First-principles data

r2SCAN+U run on Ba2Fe6O11 [Pnnm], S_i defect finished: binding energy of one added S atom = -1.42 eV, volume that one added S atom takes up = 7.0 Å³, change of the cell's net moment with one S atom added = 0.00 μB
r2SCAN run on Pd2Si [P-62m], S_i defect (remark: with the framework broken) finished: binding energy of one added S atom = -1.27 eV